- TiSn2S5Se in P3m1, +2.25% uniaxial strain along [0001], other dimensions held: rev-vdW-DF2 strain-induced change in total energy 0.700 meV/atom, uniaxial stress σ (positive in tension) 0.589 GPa
- TiNiCu in No. 107, +2% strain along [110], no Poisson relaxation: PET-OMat-S (machine-learned potential) strain-induced change in total energy 4.336 meV/atom, uniaxial stress σ (positive in tension) 5.324 GPa
- orthorhombic MgGeN₂, +0.75% [001] uniaxial strain: PBEsol strain-induced change in total energy 0.448 meV/atom, uniaxial stress σ (positive in tension) 1.757 GPa
- BaSrTi₂O₆ in No. 38, -1.5% (001) biaxial strain: rigid-ion Morse (force field) (remark: doubtful) strain-induced change in total energy 4.157 meV/atom, average in-plane normal stress (+ tensile, − compressive) -3.639 GPa
- Au2Ag7Sn3 in Amm2, +1.2% shear strain between [010] and [100]: PBEsol strain-induced change in total energy 0.032 meV/atom, τ -0.009 GPa
- ordered Sc₀.₆In₀.₄N in No. 166, +0.75% (0001) biaxial strain: MACE-MPA-0+D3(BJ) (machine-learned potential) strain-induced change in total energy 1.873 meV/atom, average in-plane normal stress (+ tensile, − compressive) 3.351 GPa
- ordered W₀.₅Mo₀.₅O₃ in No. 85, +1% (001) biaxial strain: SevenNet-l3i5 (machine-learned potential) (remark: doubtful) strain-induced change in total energy 0.898 meV/atom, average in-plane normal stress (+ tensile, − compressive) 1.184 GPa
- hexagonal CsMgCl3 in P63/mmc, +1% biaxial strain in the (0001) plane: PBE strain-induced change in total energy 0.309 meV/atom, average in-plane normal stress (+ tensile, − compressive) 0.283 GPa
- ScGe₂SbTe₅ in No. 156, +0.5% (0001) biaxial strain: rev-vdW-DF2 strain-induced change in total energy 0.380 meV/atom, average in-plane normal stress (+ tensile, − compressive) 0.385 GPa
- SnGe₃Si₈ in No. 156, -1.2% (0001) biaxial strain: GFN1-xTB (tight binding) strain-induced change in total energy 3.385 meV/atom, average in-plane normal stress (+ tensile, − compressive) -1.959 GPa
- CuAu-ordered Ga₀.₅Al₀.₅As, -1% [001] uniaxial strain: PBE+D3(BJ) strain-induced change in total energy 0.522 meV/atom, uniaxial stress σ (positive in tension) -0.731 GPa
- Bi₅SbTe₉, two-dimensional structure, under an in-plane biaxial strain of -0.5%: MACE-MPA-0 (machine-learned potential) strain-induced change in total energy 0.356 meV/atom, average in-plane stress σ2D (+ tensile, − compressive) -0.339 N/m
- MoSSe in No. 186, (0001) in-plane biaxial strain of +2.4%, no out-of-plane cell relaxation: rev-vdW-DF2 strain-induced change in total energy 16.17 meV/atom, average in-plane normal stress (+ tensile, − compressive) 5.290 GPa
- ordered In₀.₅Al₀.₅P in No. 115, +2.4% strain along [001], no Poisson relaxation: LDA strain-induced change in total energy 4.421 meV/atom, uniaxial stress σ (positive in tension) 2.644 GPa
- TaWCo₆ in No. 187, (11-20) in-plane biaxial strain of +1.5%, no out-of-plane cell relaxation: PET-OMat-S (machine-learned potential) strain-induced change in total energy 8.928 meV/atom, average in-plane normal stress (+ tensile, − compressive) 7.814 GPa
- AlB₃N₄ in No. 215, +4.5% [111] uniaxial strain: PBE strain-induced change in total energy 25.58 meV/atom, uniaxial stress σ (positive in tension) 24.28 GPa
- barium monoferrite (BaFe2S4) in I4/m, +2% uniaxial strain along [100], other dimensions held: CHGNet 0.3.0 (machine-learned potential) strain-induced change in total energy 0.591 meV/atom, uniaxial stress σ (positive in tension) 0.428 GPa
- ordered ZnS₀.₇₅Se₀.₂₅ in No. 156, (0001) in-plane biaxial strain of +1.5%, no out-of-plane cell relaxation: PBEsol strain-induced change in total energy 4.373 meV/atom, average in-plane normal stress (+ tensile, − compressive) 2.495 GPa
- Ti₂SiTe₆ in No. 12, +1% (001) biaxial strain: PBE+D3(BJ) (remark: doubtful) strain-induced change in total energy 1.620 meV/atom
- thortveitite (Sc₂Si₂O₇) in No. 12, -2% (001) biaxial strain: PET-OMAD-S (machine-learned potential) strain-induced change in total energy 6.563 meV/atom, average in-plane normal stress (+ tensile, − compressive) -4.710 GPa
- ordered Hf₀.₅Ti₀.₅N in No. 123, +1.6% strain along [110], no Poisson relaxation: PET-OMat-S (machine-learned potential) strain-induced change in total energy 4.203 meV/atom, uniaxial stress σ (positive in tension) 7.603 GPa
- ordered InAs₀.₅Sb₀.₅ in No. 160, -1% [1-100] uniaxial strain: PBE strain-induced change in total energy 0.459 meV/atom, uniaxial stress σ (positive in tension) -0.483 GPa
- 1T-SnSe2 in P-3m1, -3% uniaxial strain along [1-100]: PBE+D3(BJ) strain-induced change in total energy 6.709 meV/atom, uniaxial stress σ (positive in tension) -2.802 GPa
- In₃AsSb₂ in No. 119, +0.75% (100) biaxial strain: MACE-MPA-0 (machine-learned potential) strain-induced change in total energy 0.938 meV/atom, average in-plane normal stress (+ tensile, − compressive) 0.593 GPa
- CoFe in No. 25, -2% (001) biaxial strain: MEAM (force field) strain-induced change in total energy 12.18 meV/atom, average in-plane normal stress (+ tensile, − compressive) -8.878 GPa
- MoS2, sheet, -1.2% biaxial strain in its plane: GFN1-xTB (tight binding) strain-induced change in total energy 3.081 meV/atom, average in-plane stress σ2D (+ tensile, − compressive) -1.352 N/m
- ordered W₀.₅Mo₀.₅ in No. 65, -1% (001) biaxial strain: LDA strain-induced change in total energy 4.675 meV/atom, average in-plane normal stress (+ tensile, − compressive) -5.161 GPa
- In₂Ga₂P₃Sb in No. 38, -0.8% [100] uniaxial strain: LDA strain-induced change in total energy 0.475 meV/atom, uniaxial stress σ (positive in tension) -0.786 GPa
- stannite-type Cu₂CdSnSe₄, +3% strain along [110], no Poisson relaxation: PBEsol strain-induced change in total energy 6.206 meV/atom, uniaxial stress σ (positive in tension) 2.841 GPa
- ordered CdSe₀.₇₅S₀.₂₅ in No. 215, +1% (001) biaxial strain: CHGNet 0.3.0 (machine-learned potential) strain-induced change in total energy 0.334 meV/atom, average in-plane normal stress (+ tensile, − compressive) 0.224 GPa
- Cs4Au6S5 in P31m, +0.5% uniaxial strain along [0001]: PBEsol strain-induced change in total energy 0.020 meV/atom, uniaxial stress σ (positive in tension) 0.033 GPa
- In₃Al₂BN₆ in No. 157, +1% strain along [0001], no Poisson relaxation: PET-MAD-S 1.6 (machine-learned potential) strain-induced change in total energy 1.495 meV/atom, uniaxial stress σ (positive in tension) 3.944 GPa